{"compound": "sulvanite-type copper vanadium telluride", "method": "r²SCAN", "remark": "without LO-TO splitting", "top zone-centre optical mode [1/cm]": 293}
{"compound": "Sr2ScNbO6", "space_group": "R-3, rhombohedral", "system": "on the lattice of Sr2ScBiO6", "method": "r²SCAN", "remark": "without LO-TO splitting", "top zone-centre optical mode [1/cm]": 769}
{"compound": "CaRh2GaSi", "space_group": "I4mm", "system": "at 15 GPa", "method": "GGA-PBEsol", "remark": "without LO-TO splitting", "top zone-centre optical mode [1/cm]": 436}
{"compound": "Li5HF4", "space_group": "R-3m, rhombohedral", "system": "+2% biaxial strain in the (0001) plane", "method": "r²SCAN", "remark": "without LO-TO splitting", "top zone-centre optical mode [1/cm]": 1100}
{"compound": "ordered InAs0.8Sb0.2", "space_group": "Imm2, orthorhombic", "method": "GFN1-xTB (tight binding)", "remark": "without LO-TO splitting", "top zone-centre optical mode [1/cm]": 231}
{"compound": "SrIrSi", "space_group": "P4/nmm", "method": "HSE", "remark": "without LO-TO splitting", "top zone-centre optical mode [1/cm]": 393}
{"compound": "ZrCuGa", "space_group": "F-43m, cubic", "method": "PET-OMat-S (machine-learned potential)", "remark": "without LO-TO splitting", "top zone-centre optical mode [1/cm]": 233}
{"compound": "rubidium dibromoiodide (RbIBr2)", "space_group": "R-3m, rhombohedral", "system": "on the lattice of CsIBr2", "method": "PBEsol+D4", "remark": "without LO-TO splitting", "top zone-centre optical mode [1/cm]": 169}